Simulation summary

With r²SCAN+rVV10, we obtain for a neutral vacant Al site in chalcopyrite InAlAs2 (μ_Al at the Al-rich limit) a unrelaxed formation energy of 4.62 eV.